According to r2SCAN-L, cubic WC (on the lattice of TiC) has a density of states within about 0.2 eV of the Fermi level of 0.521 states/eV per atom. According to HSE06, InGa₂AlP₄ (C2/m, no. 12) (on the lattice of InGa2AlAs4) has a density of states within about 0.2 eV of the Fermi level of 0.242 states/eV per atom.